Calculated properties

MgCdSTe (space group R3m)
functional: GGA-PBEsol
remark: doubtful
c-axis κ_lat at room temperature: 4.296 W m⁻¹ K⁻¹

NaGeAs (space group R3m, #160)
functional: r²SCAN
remark: doubtful: two programs disagree under PBEsol
c-axis κ_lat at room temperature: 1.974 W m⁻¹ K⁻¹

chalcopyrite AgGaTe₂
functional: GGA-PBEsol
remark: doubtful: two programs disagree under PBEsol
c-axis κ_lat at room temperature: 2.667 W m⁻¹ K⁻¹
measured: thermal conductivity 1 W/(m K) (chalcopyrite, 300 K)

InGa2As3 (space group P63mc)
functional: r²SCAN
remark: doubtful
c-axis κ_lat at room temperature: 13.93 W m⁻¹ K⁻¹

BeHgSi₂P₄ (space group I-4, #82)
functional: r²SCAN
remark: doubtful
c-axis κ_lat at room temperature: 14.39 W m⁻¹ K⁻¹

PbSnO₃ (space group R-3, #148)
functional: r²SCAN
remark: doubtful: two programs disagree under PBEsol
c-axis κ_lat at room temperature: 1.139 W m⁻¹ K⁻¹

Ag2InGaO4 (space group P-6m2)
functional: r²SCAN
remark: doubtful
c-axis κ_lat at room temperature: 13.34 W m⁻¹ K⁻¹

Cd₅SSe₃Te (space group R3m, #160)
functional: GGA-PBEsol
remark: doubtful
c-axis κ_lat at room temperature: 3.820 W m⁻¹ K⁻¹

CdGaAsS (space group R3m, #160)
functional: GGA-PBEsol
remark: doubtful
c-axis κ_lat at room temperature: 11.85 W m⁻¹ K⁻¹

Mg₂HgZnSe₄ (space group R3m, #160)
functional: GGA-PBEsol
remark: doubtful: two programs disagree under PBEsol
c-axis κ_lat at room temperature: 0.835 W m⁻¹ K⁻¹

GeSi₅ (space group I-4m2, #119)
functional: r²SCAN
remark: doubtful
c-axis κ_lat at room temperature: 57.06 W m⁻¹ K⁻¹

AlBN₂ (space group P-4m2, #115)
functional: GGA-PBEsol
remark: doubtful: two programs disagree under PBEsol
c-axis κ_lat at room temperature: 105.7 W m⁻¹ K⁻¹